{"formula": "As4 Hf1 Pd4 Ti2", "sg": "Pm", "xc": "r2SCAN", "Hf 5d PDOS at E_F (states/eV/Hf atom)": 0.23, "Ti 3d PDOS at E_F (states/eV/Ti atom)": 0.44, "Pd 4d PDOS at E_F (states/eV/Pd atom)": 0.081, "As 4s PDOS at E_F (states/eV/As atom)": 0.004, "As 4p PDOS at E_F (states/eV/As atom)": 0.067}
{"formula": "O2 S1 Se1 Sr2 Zn2", "sg": "P3m1", "xc": "r2SCAN", "m_e* [m_0]": 0.27}
{"formula": "Cl2 I4 K2 Re1", "sg": "C2/m", "xc": "r²SCAN+rVV10 shifted to the HSE06 gap", "calculated onset energy in excess of the band gap E_g [eV]": 0.31, "absorption threshold for vertical transitions at α = 10 μm⁻¹ [eV]": 2.66, "direct optical absorption coefficient α at λ = 589 nm [per μm]": 0.00, "ideal solar cell efficiency for a 0.5 μm thick absorber with direct absorption only [%]": 11.2}
{"formula": "C5 F1 Ti6", "sg": "C2/m", "xc": "r2SCAN", "bulk resistivity times mean free path along the axis where the product is largest [×10⁻¹⁶ Ω m²]": 16.6}
{"formula": "Ca3 Mn3 N5", "sg": "P-1", "xc": "r2SCAN", "nearest-neighbour Mn–N distance [Å]": 1.78, "nearest-neighbour Ca–N distance [Å]": 2.36}
{"formula": "Ag1 As2 Sm1", "sg": "P4/nmm", "xc": "r2SCAN", "reflectivity at 450 nm [%]": 40, "reflectivity at 550 nm [%]": 45, "reflectivity at 633 nm [%]": 46, "reflectivity at 650 nm [%]": 47}
{"formula": "C10H10Cl6N2O2U", "sg": "P-1", "xc": "HSE06", "calculated direct gap E_g^dir [eV]": 4.37, "calculated electronic band gap E_g with SOC included [eV]": 4.02, "calculated spin-orbit-corrected direct band-gap energy [eV]": 4.02}
{"formula": "NiCu", "sg": "C2/m", "xc": "r2SCAN", "avg. Bader vol. (Ni) [Å3]": 11.1, "avg. Bader vol. (Cu) [Å3]": 10.8}
{"formula": "Ba2 N4 Os1", "sg": "P21/m", "xc": "HSE06", "calculated energy band gap [eV]": 3.11}
{"formula": "Ga3 Rb1 S5", "sg": "P21/c", "xc": "r²SCAN+rVV10", "electric field gradient V_zz at Rb [×10²¹ V/m²]": -2.60, "EFG asymmetry parameter η at the Rb site": 0.75, "unsigned quadrupole coupling constant (QCC) of Rb [MHz]": 8.38, "highest-frequency Rb NQR line [MHz]": 4.56}
{"formula": "HfTi2InN", "sg": "P4/mmm", "xc": "r2SCAN", "shear modulus of elasticity [GPa]": 61.5, "tensile modulus [GPa]": 163, "negative ratio of transverse to axial strain": 0.33, "mass per unit volume [g cm⁻³]": 8.52, "incompressibility K [GPa]": 156, "elastic anisotropy index Aᵁ": 0.82}
{"formula": "Mg1 S3 Sb1 Tl1", "sg": "P21/m", "xc": "r²SCAN+rVV10", "ΔH_f [eV per atom]": -0.75}
{"formula": "Cu2 Pd6 Pt1", "sg": "P42/mnm", "xc": "r²SCAN+SOC", "MCA constant [MJ/m³]": -0.36, "E_MAE [meV per magnetic atom]": -0.041, "μ₀M_spin [T]": 0.17}
{"formula": "Ir3 P2 Y1", "sg": "C2/m", "xc": "r2SCAN", "real relative permittivity (n² − k²) at 633 nm": 13, "imaginary permittivity ε″ at 633 nm": 18}
{"formula": "Mn1 Nb1 Ta1 W1", "sg": "F-43m", "xc": "r2SCAN", "bare intraband plasma frequency ħω_p [eV]": 5.55, "lowest bulk plasmon energy [eV]": 15.36, "percentage of solar radiation absorbed by an opaque slab [%]": 38, "visible light transmittance of a 10 nm film [%]": 13, "average interband ε₂ between 800 and 2500 nm": 40}
{"formula": "Ge1 Si3 Ti2", "sg": "C2221", "xc": "r2SCAN", "11 component of the elastic stiffness tensor in Voigt notation [GPa]": 306, "12 component of the elastic stiffness tensor in Voigt notation [GPa]": 22.7, "13 component of the elastic stiffness tensor in Voigt notation [GPa]": 90.0, "22 component of the elastic stiffness tensor in Voigt notation [GPa]": 304, "23 component of the elastic stiffness tensor in Voigt notation [GPa]": 30.2, "33 component of the elastic stiffness tensor in Voigt notation [GPa]": 398}